DFT results

Ba3B2N4 (space group P212121), +2.4% biaxial strain in the (001) plane; PBE (remark: doubtful: the result may have an error that comes from the set-up or the analysis); electron band mass 0.71 m_e
Sr2ZrTiO6 (space group Pmm2), at 8 GPa; GLLB-SC; electron band mass 1.22 m_e